First-principles data

tetragonal CaLaPd5As2 (space group P4/mmm); DFT (r2SCAN); volume-specific absorption cross-section σ_abs/V of a small sphere in H₂O (400–700 nm): 21 μm²/μm³; volume-specific absorption cross-section σ_abs/V of a small sphere in H₂O (700–1350 nm): 5.5 μm²/μm³
monoclinic Na2CePuBr8 (space group P2/m); r2SCAN+U; Bader volume averaged over Na sites: 10.1 Å^3; Bader volume averaged over Ce sites: 21.3 Å^3; Bader volume averaged over Pu sites: 21.8 Å^3; Bader volume averaged over Br sites: 43.3 Å^3